{"formula": "Ir2InO6(11-20) surface", "sg": "P-31m", "case": "5.1 Å film", "xc": "HISS", "remark": "doubtful: this k-mesh is coarse for a metal", "electron affinity [eV]": 5.7}
{"formula": "silver gallium selenide (AgGaSe2)", "sg": "P-4m2", "case": "neutral silver antisite on the selenium site, 32-atom cell", "experimental value": "undoped AgGaSe2 (chalcopyrite, I-42d): band gap = 1.83 eV (300 K)", "xc": "HSEsol", "theoretical largest energy gap near the Fermi level [eV]": 0.489, "theoretical energy separation between the highest filled and lowest empty states [eV]": 0.000}
{"formula": "silver selenide (Ag2Se)", "sg": "Pnma", "case": "(100) facet, 10.5 Å film", "xc": "PBEsol", "remark": "doubtful: the cells may differ in a second way, such as a distortion that only some of them made, so their differences needn't come from the stated change", "surface energy σ [J/m²]": 0.3}
{"formula": "Zn3CdSSe2Te", "sg": "Ima2", "xc": "r2SCAN", "hole conductivity effective mass (directional harmonic mean) [m_0]": 0.275, "formation energy referenced to the Amm2 phases of Cd4SSe2Te and Zn4SSe2Te [meV per atom]": 14.71}
{"formula": "Ti3Nb13", "sg": "Amm2", "case": "tantalum incorporated on the niobium sublattice (site 3 of 7), 1 in 26", "xc": "r2SCAN", "lattice parameter a [Å]": 6.591, "b [Å]": 9.306, "unit-cell parameter c [Å]": 9.308, "doped-site bond distance d_avg, averaged over the 8 nearest neighbours [Å]": 2.849, "atomic volume change ΔΩ/Ω0 [%]": -0.026}
{"formula": "MgLu2TiO6", "sg": "P21/c", "case": "bismuth incorporated on the titanium sublattice, 1 in 4", "xc": "PBEsol", "substitution energy [eV]": 8.3}
{"formula": "Y5RuCu4(101) surface", "sg": "P4/mmm", "case": "10.0 Å film", "xc": "PET-OMAD-S (machine-learned potential)", "surface energy σ [J/m²]": 1.4}
{"formula": "Zr3O", "case": "(11-20)-cut slab, about 11 Å thick, with Hf for the outermost Zr", "xc": "HSE06", "theoretical band gap Eg [eV]": 0.0}
{"formula": "FeNi3P2", "sg": "C2/c", "case": "neutral phosphorus antisite on the nickel site (12-fold site), 24-atom cell", "xc": "r2SCAN", "density of electronic states g(E) within roughly 0.4 eV on either side of the Fermi level [states/eV per atom]": 0.493}
{"formula": "CoMoP2", "sg": "P63/mmc", "case": "neutral cobalt antisite on the phosphorus site, 32-atom cell", "xc": "r²SCAN+rVV10", "density of electronic states g(E) within roughly 0.4 eV on either side of the Fermi level [states/eV per atom]": 0.406, "near-EF spin polarization [%]": -4.70, "net μ_spin per cell [μB]": 3.477, "max. atomic spin moment ms [μB]": 2.147}
{"formula": "La3Pd4", "sg": "R-3", "case": "neutral vacancy on the palladium sublattice (site 1 of 3), 28-atom cell", "xc": "r2SCAN", "average outward displacement of the defect's nearest neighbors [Å]": -0.002, "largest host-atom relaxation distance [Å]": 0.092}
{"formula": "ZrAuGa", "sg": "P3m1", "case": "neutral vacancy on the gallium sublattice, 54-atom cell, from the pure elements", "xc": "r²SCAN+SOC", "remark": "doubtful: it includes the strain energy of another functional's geometry", "energy of formation [eV]": 2.6}